crystal	symmetry	system	method	remark	result	expt.
1T-Lu₂CCl₂	-	-	HISS	-	calculated band gap 2.0 eV	-
Mn₂Co₃NiAu₂N	No. 42	-0.75% biaxial strain in the (001) plane	HSEsol	-	calculated band gap 0.0 eV	-
F (elemental fluorine)	No. 12	-	r²SCAN+D3(BJ)	-	density 2.217 g/cm³; β of the conventional cell 117.5 °	F2 (solid): density 1.9 g/cm³
intermetallic Ni₃In	No. 221	+5.4% shear strain between [110] and [001]	PBEsol+DMFT	-	largest lasting moment of a d shell in the paramagnet 0.199 μB; largest instantaneous moment of a d shell 0.999 μB; mass enhancement of the quasiparticles 1.887	-
strontium platinum arsenide SrPtAs₂	No. 63	-	GGA-PBEsol	-	formation energy -0.8 eV/atom	-
BaSrCa₂Bi₂O	No. 107	-	HSE	-	volume 30 Å³/atom	-
ordered BeSn₀.₅Si₀.₅P₀.₅As₁.₅	No. 1	-	r²SCAN	-	volume 20 Å³/atom	-
C7H8O2Te	P-1	at 2 GPa	HISS+SOC	doubtful	hole mass (harmonic mean over directions) 1.581 m_e	-